## Ta(NMe2)5 adsorbed on Ge(100)-(2×1), with one OH and one H on each dimer, and every OH on the same side of the row, coverage 0.78 per nm², intact
r2SCAN+rVV10 results
remark: at best metastable, as a reacted form is lower in r2SCAN+rVV10
shortest Ta-O bond length between adsorbate and surface: 2.42 Å
smallest H-acceptor separation among surface-donated O-H···N hydrogen bonds: 1.86 Å
largest adsorption-induced change in Ta-N bond length: 0.151 Å
largest adsorption-induced change in C-N bond length: 0.013 Å